Calculations on defect complex of an oxygen vacancy and an added hydrogen atom near the a-SiO<sub>2</sub>/a-InGaZnO<sub>4</sub> heterointerface (at a depth of 2.2 Å in amorphous InGaZnO<sub>4</sub> from interface 1) with r²SCAN (remark: one site in one model; a lower structure may be missing; the passivant doesn't stay bonded at the defect; includes a wider rearrangement of the stack; its depth differs with its charge; not checked against measurements) yield a binding energy of H relative to a free H atom (positive if bound), charge state +2 before and after binding of 2.09 eV, a H binding energy with E<sub>F</sub> at the valence band edge of a-InGaZnO<sub>4</sub> (free-atom reference, positive = bound) of 4.86 eV, an energy released on binding a free H atom, with the Fermi level at mid-gap of amorphous InGaZnO<sub>4</sub> of 4.11 eV and a hydrogen binding energy (positive when bound, relative to the free atom) for E<sub>F</sub> at the bottom of the conduction band of amorphous InGaZnO<sub>4</sub> of 3.35 eV.